Calculated properties

m-HfO2, H–N defect pair (H_i–N_i), total magnetic moment 1 μB for q = +1 and 0 μB for q = 0, metastable configuration at q = 0 by HSE06 (remark: one charge is never the lowest (negative U); the host also self-traps holes; such energies were too low in their lab check) → vertical emission energy if radiative (hole capture at charge 0) 0.73 eV, vertical photoionization energy (hole release from charge +1) 3.64 eV